| crystal | case | functional | shortest distance from the molecule's Cl to the surface's Mo [Å] | shortest distance from the molecule's Hf to the surface's Mo [Å] | height of the precursor's Hf above the undisturbed layer's top heavy atom [Å] | net Bader charge of the adsorbed molecule [e] |
|---|---|---|---|---|---|---|
| bare Mo(110) slab | HfCl4 adsorbed on a full inhibitor layer of (dimethylamino)trimethylsilane (bound by SiMe3(NMe2) → SiC5H14N* + ½ H2; 2.0 per nm²), less one molecule per cell,, 1.54 nm² cell | r²SCAN+rVV10 | 2.58 | 2.71 | -2.4 | -0.99 |